First-principles data

According to rev-vdW-DF2//r²SCAN+rVV10, CO adsorbed on H-terminated Si(100)-(2×1) with one H per dimer atom (coverage 0.85 per nm², reacted: its C on 2 Si, inserted into a surface bond, and in the surface 1 Si-Si bond opened) (remark: not checked against measurements; other products may be lower) has a reactive chemisorption energy, gas-phase reference (negative = exothermic) of -0.33 eV.
At the ωB97M-V//r²SCAN+rVV10 level, adsorbed SiF4 on fluorinated monoclinic-phase HfO2(001) with a bridging F density of 7.6 nm⁻² (coverage 0.95 per nm², reacted: split into SiF3 (on Hf and O) and F (on Hf), 1 Si-F bond opened) (remark: not checked against measurements; one of several forms of this termination; the surface is metastable, as it has a lower form; other products may be lower) shows a reactive chemisorption energy, gas-phase reference (negative = exothermic) of -1.62 eV.